Crystal, Symmetry, Case, Functional, Remark, Ionization potential [eV]
CaPtH4, Immm, "(100) surface, 3.9 Å film", DFT (r2SCAN), -, 6.3
RbSiH3, "P21/m, #11", "(1 1 0) surface, thickness t = 14.0 Å", DFT (PBEsol), -, 4.1
CuB2C8N8, -, 2D form, r2SCAN+D4, -, 9.0
baddeleyite-type ScOF, -, "(0 1 0) surface, thickness t = 5.1 Å", HSE03, -, 4.6
Rb2NbO3F, "I4mm, #107", "(1 0 0) surface, thickness t = 6.0 Å", DFT (r2SCAN), -, 4.2
Ag2CdGeSe3Te, "Cm, #8", "(0 1 0) surface, thickness t = 12.6 Å", HISS, -, 6.4
Ca2MnBr6, -, "neutral Mn-on-Ca antisite in a sheet, 27-atom cell", DFT (r2SCAN), -, 6.9
Cd3Zn2S2Te3, R3m, "(11-20) surface, 6.4 Å film", HSE12s, -, 6.0
Ge2Sb2SeTe4, "Cm, #8", "(0 1 0) surface, thickness t = 8.9 Å", hybrid DFT (HSE06), -, 5.0
magnesium beryllium selenide MgBeSe2, "Cm, #8", "(0 1 0) surface, thickness t = 7.7 Å", HISS, -, 7.0
BiAsS3, "Pnma, #62", "(0 0 1) surface, thickness t = 19.5 Å", HISS, -, 6.2
ordered GeS0.5Te0.5, "Pmc21, #26", "2D form, 2L", rSCAN, doubtful, 4.5
ZrTeHI, "R3m, #160", "2D form, 2L", r2SCAN+D3(BJ), doubtful, 3.4
Ca2H3Br, P-3m1, "(10-10) surface, 10.0 Å film", DFT (r2SCAN), -, 3.4
ordered Mg2Si0.25Sn0.75, "Pm-3m, #221", "(1 1 1) surface, thickness t = 7.7 Å", HISS, -, 3.8
Ga4N2PAs, "Cm, #8", "(0 1 0) surface, thickness t = 8.8 Å", DFT (r2SCAN), -, 5.1
barium titanium selenide Ba2Ti3Se8, "C2/m, #12", "(1 1 0) surface, thickness t = 19.8 Å", DFT (r2SCAN), -, 4.7
cadmium mercury oxide Cd2HgO3, "Imm2, #44", "(0 1 0) surface, thickness t = 10.8 Å", hybrid DFT (HSE06), -, 6.3
ordered Cd0.4Zn0.6S0.6Se0.4, "Imm2, #44", "(1 0 0) surface, thickness t = 6.0 Å", WC, -, 5.6
Sc-Ta-Co-Bi compound ScTaCo2Bi2, "Pmn21, #31", "(1 0 0) surface, thickness t = 8.6 Å", HLE16, -, 4.5
BiSb5SeTe8, "Cm, #8", "2D form, 1L", rVV10, doubtful, 5.2
Y2GeCl2, "R-3m, #166", "2D form, 2L", DFT (LDA), -, 4.6
Cu2SiO3, "Cmc21, #36", "(1 1 0) surface, thickness t = 14.0 Å", GAM, -, 5.9
cesium copper gold bromide Cs2CuAuBr6, "I4/mmm, #139", "(1 0 0) surface, thickness t = 3.8 Å", DFT (r2SCAN), -, 5.3